AlGa2Te3 in C2/m was studied in r2SCAN+rVV10, where its magnetization M equals 0.0 μB per atom.
Sr2NiIrO6 in I4/m was studied in PBEsol+DMFT at 600 K, where its magnetic-ion PDOS normalized to the total DOS at the poorer DMFT gap edge (0 when the gap is absent or determined by a wide band) equals 0.00 %.
Within HSE06+D3, boron trichloride in P6_3/m is found to have an enthalpy of formation of -1.1 eV/atom.
RhMoTi3(151) in Cmcm was studied in r2SCAN meta-GGA, where its E_surf equals 2.4 J/m^2.
Within HSE06 hybrid DFT, SnPb3Te4 in Pm-3m (remark: without spin-orbit coupling) is found to have a calculated energy gap of 0.4 eV.
hexagonal antiperovskite Ba3SbN in P6_3/mmc was studied in evGW0, where its calculated energy gap equals 1.5 eV.
Within r2SCAN meta-GGA, Pd5CaAs2 in I4/mmm is found to have an enthalpy of formation of -0.4 eV/atom.
Within r2SCAN+rVV10, NbSbTe(001) in C2/m is found to have an E_surf of 0.3 J/m^2.
Fe8MnZn3O16 in P-4m2 was studied in PBEsol+DMFT at 600 K, where its magnetic-ion PDOS normalized to the total DOS at the poorer DMFT gap edge (0 when the gap is absent or determined by a wide band) equals 44 %.
W2Al in I4/mmm was studied in r2SCAN meta-GGA, where its calculated energy gap equals 0.0 eV.
Within r2SCAN meta-GGA, Nb7TiLa4Li8O28 in Cm is found to have a magnetization M of 0.0 μB per atom.
FeCs3O3 in P2_1/c was studied in HSE06 hybrid DFT, where its calculated direct band gap equals 3.51 eV.
Within r2SCAN meta-GGA, C15 Al2Sr(111) is found to have a work function Φ of 2.2 eV.
CuHf3O in Cmcm was studied in r2SCAN meta-GGA, where its average volume per atom equals 16 Å³ per atom.
GaMg2AgS4 in I-42m was studied in G0W0@r2SCAN (with r2SCAN's spin-orbit coupling added), where its calculated Eg^dir (G0W0+SOC) equals 3.80 eV and its calculated direct QP gap minus fundamental QP gap (G_0W_0, SOC included) equals 0.10 eV.
rock-salt barium selenide in Fm-3m was studied in r2SCANh, where its enthalpy of formation equals -2.4 eV/atom. In the lab, BaSe (Fm-3m) shows a formation enthalpy of -378.7 kJ/mol (single crystal, 298.15 K, re-evaluated early data, solution calorimetry).